DFT results

* TaSi2 (space group P6/mmm, no. 191): MACE-MPA-0 (machine-learned potential) ΔE (vs. Fddd phase) 497.8 meV atom⁻¹
* TiSi2 (space group Fm-3m, no. 225): PET-OMat-S (machine-learned potential) ΔE (vs. Fddd phase) 679.5 meV atom⁻¹
* alpha-cristobalite SiO2: PBEsol ΔE (vs. Fddd phase) -11.72 meV atom⁻¹
* NbGe2 (space group I4/mmm), started as MoSi2 type: PBEsol (remark: doubtful: it includes the strain energy of another functional's geometry) ΔE (vs. Fddd phase) 32.53 meV atom⁻¹
* TiGe2 (space group I4/mmm, no. 139): PET-OMat-S (machine-learned potential) ΔE (vs. Fddd phase) 160.6 meV atom⁻¹